DFT results

Within optB88-vdW, CrTe3 (space group P21/m) is found to have a near-Fermi-level density of states (DOS, window half-width ≈ 0.2 eV) of 0.461 states/eV per atom, a DOS spin polarization near EF of 17.56 % and a maximum local spin moment of 2.468 μB.
Ba3Bi2Sb4 (space group C2/c) was studied in GGA-PBEsol, where its volume equals 37.2 A^3/atom.
Within HSE, CdBe4S3Te2 (space group Imm2) (+2.25% shear deformation between [001] and [100]) is found to have an average nearest-neighbor distance of 2.244 angstrom, a d_min(Cd–first shell) of 2.526 angstrom and a longest Cd bond length in the first coordination shell of 2.772 angstrom.
HgInSbSe (space group R3m) (at the lattice parameters of CdInSbSe) was studied in GGA-PBEsol, where its Hill shear modulus equals 17.13 GPa, its Hill-averaged Young's modulus equals 45.84 GPa, its second-order elastic constant C11 equals 72.55 GPa, its second-order elastic constant C12 equals 34.10 GPa, its second-order elastic constant C13 equals 32.33 GPa and its second-order elastic constant C33 equals 83.11 GPa.
VN4 (space group P-1) was studied in HSE (remark: not the ground state; doubtful), where its formation energy per atom equals 0.14 eV atom⁻¹.
Within r²SCAN, TaMoCN (space group P3m1) (P3m1 configuration, 19% heteroatomic pairs) is found to have a density ρ of 11.73 g/cc, an average nearest-neighbor distance of 2.199 angstrom, an a-axis lattice constant of 2.935 angstrom and a c lattice constant of 22.99 angstrom.
Within HSE, Ca2ZnO3 (space group P-3m1) is found to have a calculated lowest direct bandgap of 4.836 eV and a directionally averaged hole effective mass (harmonic mean) of 0.911 m₀.
SrAu2GeO4 (space group I222) was studied in HSE, where its volume equals 17.0 A^3/atom.